Simulation summary

Q: What does EAM (force field) give for Heusler TiCu₂Al ((111) in-plane biaxial strain of +2.4%)?
A: The strain-induced change in total energy is 7.406 meV per atom and the average in-plane stress (tensile positive) is 3.284 GPa.

Q: What does DFT (r2SCAN) give for W18O49 (P2/m) (+0.75% biaxial strain in the (001) plane) (remark: doubtful)?
A: The strain-induced change in total energy is 2.291 meV per atom.